Simulation summary

When one impact of a neutral 50 eV Ar atom on clean (110) surface of tungsten (configuration of maximum force on the projectile, approach at 55° from perpendicular, extrapolated incoming path passing two first-layer W atoms at 1.28 and 1.59 Å, target temperature 0 K) is calculated with r2SCAN (remark: not checked against measurements; one trajectory, not a mean), the E_pot − E_pot(slab at rest, projectile at ∞) is 13.79 eV.

We ran TASK on r2SCAN geometries on AlAs (F-43m) at 6.25% Ge occupancy of the As site (1.4×10²¹ Ge atoms per cm³) (without spin-orbit coupling, periodic arrangement of neutral dopant atoms, undoped bulk r2SCAN cell dimensions) (remark: the same calculation in HSE06 missed its lab check) and found that its Drude effective mass for an equal density of holes in the rigid bands of the undoped host is 0.575 mₑ and its unscreened plasma energy of the undoped host in the rigid-band approximation at the same hole concentration is 1.81 eV.

We ran CCSD(T)//ωB97X-D3(BJ) on the gas-phase ion-pair formation e⁻ + YEt2(OH) → YEt2⁺ + OH⁻ + e⁻ (remark: not checked against measurements) and found that its thermodynamic energy threshold E_thr at 0 K is 8.99 eV.

We ran r2SCAN on Si-site Ag impurity at the Frank partial bounding an extrinsic stacking fault in Si in No. 227 (Burgers vector 1/3⟨111⟩, line along ⟨110⟩, fault plane (111), core structure: 5/7 ring, with every atom fourfold, one defect per 15.4 Å of line) and found that its shortest bond length of Ag at the dislocation core in the -1 charge state is 2.46 Å, its net atomic charge of Ag at the dislocation core from Löwdin population analysis, charge state -1 is 0.66 e, its distance of the lowest-energy site from the dislocation core centre, charge state -1 is 2.3 Å and its excess Voronoi volume of its most stable site in the clean dislocation core, for charge state -1 is 5.0 %.

When CH₃ adsorbed on Al-terminated Al₃Ti(110) precovered with 6.4 I per nm² (1.4 nm² of surface per periodic cell) is calculated with rev-vdW-DF2 (remark: an adsorbed state may be short-lived; the layer has a lower arrangement that the search missed), the d(C_ads–Al_surf), shortest is 2.02 Å and the intra-adsorbate C–H bond length is 1.10 Å.

We ran PBEsol on yttrium and phosphorus co-doped Hf₀.₅Zr₀.₅O₂, monoclinic P21/c polymorph, 6.25% and 6.25% of cation sites respectively (0 GPa, Hf₁₄Zr₁₄Y₂P₂O₆₄ quasirandom supercell, single configuration) (remark: not checked against measurements) and found that its mean high-frequency relative permittivity is 4.90.

We ran r2SCAN on ScAl₃ in No. 221 (Cu3Au-type (L1_2) structure, compressive loading along [111], other stress components fully relaxed) and found that its strain energy at 12% compressive strain is 188.6 meV atom⁻¹.

When a C atom (in C9H21O3Ti; bonded to 3 H and C; one of 6 alike) of the adsorbed product of the step O-SiMe3* + Ti(OiPr)4 → O-Ti(OiPr)3* + SiMe3(OiPr) (earlier: SiMe3(NMe2) binds at O-H and loses NMe2 as HNMe2) on α-cristobalite SiO₂ (101) with silanol number αOH = 4.9 nm⁻² (single silanols) (areal coverage of 0.61 per square nanometer) is calculated with r2SCAN ΔSCF on r2SCAN+rVV10 geometries (remark: its lab check passed, but had no case like this; the product may have lower forms), the EB(C 1s) (adsorbate-free surface E_vac = 0, calibrated to one experimental line) is 290.24 eV.

When C interstitial near the amorphous Al₂O₃/amorphous InGa₃Zn₂O₈ interface (0.8 Å into the amorphous InGa3Zn2O8 from interface 2, bonded to 1 Ga + 2 O at charge +2, bonded to 1 Ga + 1 In + 1 O at charge 0) is calculated with HISS (remark: one site in one model; a metastable level in HSE06; the glass itself may hold the carrier; the same calculation in HSE06 missed its lab check), the Et − Ev (+1/0), a-InGa₃Zn₂O₈ is 3.56 eV.

When Mg_Al substitutional defect at a 90° Shockley partial with As core in AlAs in No. 216 (Burgers vector 1/6⟨112⟩, line along ⟨110⟩, glide plane (111), core structure: glide set, with the double-period reconstruction, one defect per 16.1 Å of line) is calculated with r2SCAN (remark: this method missed its lab check in Si; includes the potential of a charged line, which depends on the cell), the defect–dislocation interaction energy, attraction counted as positive, Fermi energy 0.78 eV above the valence band edge is 0.80 eV and the defect–dislocation interaction energy, attraction counted as positive, Fermi energy 1.18 eV above the valence band edge is 0.80 eV.

We ran PBEsol on Ar at the Σ9 (114)[1-10] symmetric tilt grain boundary in bcc Mo (one solute atom per 0.84 nm²) (remark: only its sign in r2SCAN was checked against measurements) and found that its Rice-Wang change in work of separation per solute atom, solute left in its as-cleaved position (negative if embrittling) is -4.75 eV.

When gaseous Ni(O)H (name: hydridooxonickel) is calculated with binary-encounter-Bethe (BEB) theory on G0W0 levels//ωB97X-D3(BJ) (remark: not checked against measurements; a ground state's spin is unsure), the Maxwellian electron-impact ionization rate coefficient at Te = 2 eV is 9e-17 m³/s, the Maxwellian electron-impact ionization rate coefficient at Te = 3 eV is 8.5e-16 m³/s, the Maxwellian electron-impact ionization rate coefficient at Te = 5 eV is 6e-15 m³/s and the Maxwellian electron-impact ionization rate coefficient at Te = 10 eV is 3.3e-14 m³/s.